The (110) facet of tetragonal Ti2TaFe [P4/mmm] (film thickness 6.3 Å) was studied in r2SCAN+rVV10, where its density of states within about 0.2 eV of the Fermi energy equals 0.809 states/eV per atom.

tetragonal Nb3Al2 [P4/mbm] was studied in GGA-PBEsol, where its density of states within about 0.2 eV of the Fermi energy equals 0.403 states/eV per atom, its modulus of rigidity (Hill average) equals 101.7 GPa, its Young's modulus E in the Hill approximation equals 253.5 GPa, its C11 equals 283.1 GPa, its C12 equals 116.5 GPa and its C13 equals 110.0 GPa.

The (10-10) facet of hexagonal CaAg2In [P6_3/mmc] (film thickness 12.3 Å) was studied in GGA-PBEsol, where its density of states within about 0.2 eV of the Fermi energy equals 0.479 states/eV per atom.

Within HSE03+SOC, the (100) facet of tetragonal Ti2TaGe2 [P4/mbm] (film thickness 10.2 Å) is found to have a density of states within about 0.2 eV of the Fermi energy of 0.643 states/eV per atom.

The (001) facet of cubic YTiF6 [Fm-3m] (film thickness 12.4 Å) was studied in GGA-PBEsol, where its density of states within about 0.2 eV of the Fermi energy equals 0.452 states/eV per atom, its spin polarization near the Fermi level equals 100 % and its maximum atom-resolved spin moment equals 0.889 μB.

Within GGA-PBEsol, a (110)-oriented film of YAuAgIn (roughly 10 Å in thickness, outermost Ag sites occupied by Pd) is found to have a density of states within about 0.2 eV of the Fermi energy of 0.537 states/eV per atom.

rhombohedral TiF (titanium monofluoride) [R-3m] was studied in r²SCAN, where its density of states within about 0.2 eV of the Fermi energy equals 0.327 states/eV per atom and its mean Fermi velocity ⟨vF⟩ equals 1.576 10⁵ m/s.

rhombohedral ScHfP2 [R-3m] was studied in HSE12s, where its density of states within about 0.2 eV of the Fermi energy equals 0.293 states/eV per atom and its mean Fermi velocity ⟨vF⟩ equals 8.018 10⁵ m/s.